[optB88-vdW//r2SCAN+rVV10] a-HfO₂ (6.7 OH/nm²), reaction O-H* + Hf(NEtMe)4 → O-Hf(NEtMe)3* + HNEtMe (Hf(NEtMe)4 = tetrakis(ethylmethylamido)hafnium) at a full inhibitor layer of ethanol (bound by EtOH + OH* → C2H5O* + H2O; 5.9 per nm²), less one molecule per cell,, 1.19 nm² surface unit cell (remark: not checked against measurements; one patch of a glass that a learned potential made): E_TS relative to the separated reactants = 1.11 eV, change in transition-state energy due to the inhibitor (inhibited − uninhibited, most favorable site on each) = 3.29 eV, adsorbed-product state energy with respect to the isolated reactants = 0.22 eV, net reaction energy with reactants and products at infinite separation = 0.13 eV